When neutral Va_Zr in ordered Zr0.5Ti0.5Sb [P2_1, no. 4] (supercell size: 32 atoms) is calculated with PBEsol, the near-Fermi-level density of states (DOS, window half-width ≈ 0.4 eV) is 0.637 states/eV per atom.
When the (10-10) facet of AuO2Rh [P6_3/mmc, no. 194] (13.3 Å thick film) is calculated with HSE06, the E_vac − E_CBM is 4.25 eV.
We ran PET-MAD-S 1.6 (machine-learned potential) on neutral Va_Pt in MgPt2Y [Fm-3m, no. 225] (32-atom supercell, referenced to the pure elements) and found that its defect formation energy is 1.39 eV.
When the (001) facet of CoCu5Ti6 [C2/m, no. 12] (6.3 Å thick film) is calculated with PBEsol, the magnetic moment is 0.31 Bohr magnetons per atom.
We ran HSE12s on the (11-20) facet of AgAl2Au2Sr [P-3m1, no. 164] (8.8 Å thick film) and found that its near-Fermi-level density of states (DOS, window half-width ≈ 0.2 eV) is 0.396 states/eV per atom.
We ran Stillinger-Weber (force field) on CdSeTe2Zn2 [I-4m2, no. 119] and found that its VRH shear modulus G is 23.84 GPa, its Hill Young's modulus E_H is 62.60 GPa, its elastic tensor component C11 is 81.69 GPa, its elastic tensor component C12 is 36.21 GPa, its elastic tensor component C13 is 46.01 GPa and its elastic tensor component C33 is 84.58 GPa.
We ran PBEsol on the (11-20) facet of AuBiPdSn [P3m1, no. 156] (6.4 Å thick film) and found that its vacuum work function is 4.45 eV.
We ran BEEF-vdW on a neutral Rh interstitial in RuRhAl12 [Amm2] (28-atom cell, from the pure elements) (remark: doubtful: it includes the strain energy of another functional's geometry) and found that its defect formation energy is -0.77 eV.
When SrCuBi [P63/mmc] is calculated with r2SCAN+D3(BJ)-ATM+SOC, the V/N is 27.1 Å^3/atom.
We ran PBEsol on neutral H_i in GaI6Tl2Y [R3, no. 146] (30-atom supercell, referenced to the pure elements) and found that its defect formation energy is 1.00 eV.
We ran PBEsol on HfN2W3 [P4mm, no. 99] and found that its near-Fermi-level density of states (DOS, window half-width ≈ 0.4 eV) is 0.319 states/eV per atom, its VRH shear modulus G is 161.8 GPa, its Hill Young's modulus E_H is 416.1 GPa, its elastic tensor component C11 is 512.0 GPa, its elastic tensor component C12 is 268.0 GPa and its elastic tensor component C13 is 198.2 GPa.
We ran HSE06 on the (110) facet of AuInSb [F-43m, no. 216] (4.7 Å thick film) and found that its near-Fermi-level density of states (DOS, window half-width ≈ 0.2 eV) is 0.365 states/eV per atom.
When Fe3SiV2 [P6_3/mmc, no. 194] is calculated with PBEsol, the V/N is 11.5 Å^3/atom.
When a sheet of Ti2Sn3S4Se6 [Cm] (2 layers) is calculated with rev-vdW-DF2 (remark: doubtful), the ionisation energy is 6.00 eV.
When Sc_In (site 2 of 2) in CdIn2Se4 [Fmm2, no. 42] (site fraction 1/8) is calculated with vdW-DF3-opt1 (remark: doubtful: it includes the strain energy of another functional's geometry), the substitutional energy is -2.11 eV.
We ran LDA on the (110) facet of Cl2KTl [Fm-3m, no. 225] (8.0 Å thick film) and found that its E_vac − E_CBM is 2.82 eV.
When Hf_Mg in rock-salt MgSe [Fm-3m, no. 225] (site fraction 1/16) is calculated with PBEsol (remark: doubtful: the moment doesn't fit the electron count, so bands are partly filled on this k-mesh), the M_tot per cell is 1.124 μB and the maximum site-projected spin moment is 0.611 μB.
When the (110) surface of LiTl [Pm-3m] (12.1 Å film) is calculated with PBEsol, the vacuum work function is 3.63 eV.
We ran LAK on a neutral Pt-on-Sn antisite in Ta6PtSn [Pm-3] (32-atom cell, from the pure elements) (remark: doubtful: it includes the strain energy of another functional's geometry) and found that its defect formation energy is -2.56 eV.
When neutral B_i in C3Ru2Ti5 [R-3m, no. 166] (40-atom supercell, referenced to the pure elements) is calculated with SCAN+rVV10 (remark: doubtful: it includes the strain energy of another functional's geometry), the defect formation energy is -0.43 eV.
We ran vdW-DF-cx on layered perovskite O4RuSr2 [I4/mmm, no. 139] (remark: doubtful: it includes the strain energy of another functional's geometry) and found that its E_form is -2.40 eV atom⁻¹.
We ran WC on Ba3Pt7Sn2 [C2/m, no. 12] and found that its near-Fermi-level density of states (DOS, window half-width ≈ 0.4 eV) is 0.410 states/eV per atom.
We ran SG4 on a freestanding sheet of BiSbSe3 [Pmn2_1, no. 31] (3 ML) and found that its electron effective mass m* is 0.23 mₑ.
When the (100) facet of PtRb2Te2 [Immm, no. 71] (8.0 Å thick film) is calculated with r2SCAN+SOC, the vacuum work function is 3.33 eV.